First-principles data

Y3Au2Ga (P4/mmm) was studied in mBEEF, where its computed VBM–CBM gap equals 0.00 eV.
Within HSE06, ordered Hf0.5Ti0.5ZrNiSi3 (Cm) is found to have a computed VBM–CBM gap of 0.00 eV.